First-principles data

Calculations on Pt5Ag (P4/mmm) with LDA+SOC yield a density of states within about 0.2 eV of the Fermi energy of 1.334 states/eV per atom.

With GGA-PBEsol, we obtain for cubic MgTiNiCu (No. 216) a density of states within about 0.2 eV of the Fermi energy of 0.858 states/eV per atom, a Fermi velocity averaged over the Fermi surface of 3.173 10⁵ m/s, a Voigt–Reuss–Hill shear modulus of 52.95 GPa, a Hill-averaged Young's modulus of 139.4 GPa, a C11 of 172.3 GPa and a C12 of 103.9 GPa.

Calculations on orthorhombic tantalum carbide (No. 63) (on the lattice of TaB) with GGA-PBEsol yield a density of states within about 0.2 eV of the Fermi energy of 0.499 states/eV per atom and a Fermi velocity averaged over the Fermi surface of 6.436 10⁵ m/s.

With LDA, we obtain for tetragonal Pd3FeAg2 (No. 123) (remark: doubtful: it relaxed to a cell whose proportions differ from the given one's by over 8%) a density of states within about 0.2 eV of the Fermi energy of 0.623 states/eV per atom, an electron spin polarization in an energy window around EF of -47.02 % and a largest local spin magnetic moment μ_spin of 2.878 μ_B.

Calculations on orthorhombic Ti2VSi3 (No. 38) with TPSS yield a density of states within about 0.2 eV of the Fermi energy of 0.625 states/eV per atom.

With AM05, we obtain for trigonal Cu2Ga3 (No. 164) (+0.75% uniaxial strain along [0001]) a density of states within about 0.2 eV of the Fermi energy of 0.372 states/eV per atom, a strain-induced change in total energy of 0.390 meV/atom and a uniaxial stress σ (positive in tension) of 1.035 GPa.

Calculations on PdIn (Pm-3m) with WC yield a density of states within about 0.2 eV of the Fermi energy of 0.350 states/eV per atom and a Fermi velocity averaged over the Fermi surface of 9.948 10⁵ m/s.

Calculations on triclinic LuO2 (No. 2) (on the lattice of YO2) with r²SCAN yield a density of states within about 0.2 eV of the Fermi energy of 0.444 states/eV per atom.

With r2SCAN+rVV10, we obtain for cubic CaYAgIn (No. 216) a density of states within about 0.2 eV of the Fermi energy of 0.484 states/eV per atom, a Fermi velocity averaged over the Fermi surface of 5.992 10⁵ m/s, a direction-averaged ωp of 4.502 eV and a directionally averaged resistivity–mean free path product of 14.90 10⁻¹⁶ Ω m².

With optB88-vdW, we obtain for tetragonal lutetium monotelluride (No. 129) a density of states within about 0.2 eV of the Fermi energy of 0.539 states/eV per atom and a Fermi velocity averaged over the Fermi surface of 4.846 10⁵ m/s.

With r2SCAN+rVV10, we obtain for tetragonal CaMgCu (No. 129) a density of states within about 0.2 eV of the Fermi energy of 0.535 states/eV per atom.

Calculations on tetragonal YCuAu2 (No. 139) (on the lattice of YPtAu2) with HSE yield a density of states within about 0.2 eV of the Fermi energy of 0.378 states/eV per atom and a Fermi velocity averaged over the Fermi surface of 6.087 10⁵ m/s.